Sr4CaFe2O6S2 (P-4m2) | r²SCAN | average volume of strontium atoms by Bader partitioning: 16.8 Å^3 | average volume of calcium atoms by Bader partitioning: 15.3 Å^3 | average volume of iron atoms by Bader partitioning: 8.4 Å^3 | average volume of oxygen atoms by Bader partitioning: 14.0 Å^3 | average volume of sulfur atoms by Bader partitioning: 35.7 Å^3